Task: estimate the one-shot HSE06 on r²SCAN+rVV10 orbitals and geometries result for a free-standing (100) film of 6 cation layers cut from polar orthorhombic (Pca21) HfO2 (polar axis c, with 1 × (O added as a peroxide) on each face per 25 Å² cell) (remark: not checked against measurements).
Answer: surface energy σ (mean of both faces, relative to the crystal and free O2 at 0 K) 1.71 J/m^2, E − E_ref (ref.: bulk monoclinic P21/c with isolated O2 at 0 K) 521.0 meV per cation, energy of the uncleaved crystal above the bulk monoclinic phase (space group P21/c) 71.9 meV per cation, ΔE_rxn for bare film + O2 → surface peroxide, per O added (negative if exothermic) 0.281 eV and IE shift vs. bare film (from bulk E_v, avg. of both faces) -0.23 eV

Task: estimate the r²SCAN+rVV10 result for a freestanding ZrO2 membrane with (-111) faces and 5 cation layers, derived from the monoclinic P21/c polymorph (each surface carrying 1 added NH3 per 44 Å²) (remark: not checked against measurements).
Answer: surface energy σ (mean of both faces, relative to the crystal and free NH3 at 0 K) 0.90 J/m^2, E − E_ref (ref.: bulk monoclinic P21/c with isolated NH3 at 0 K) 249.8 meV per cation and integral adsorption energy per NH3, starting from the uncovered film (negative for exothermic uptake) -1.277 eV